Simulation summary

We ran r²SCAN on monoclinic Y$_4$HfZrN$_6$ (C2/m, monoclinic) (under biaxial strain of -1.2% in the (001) plane) and found that its lowest q = 0 optical phonon frequency ν$_{opt}$ (minus sign if imaginary) is 126.7 cm⁻¹.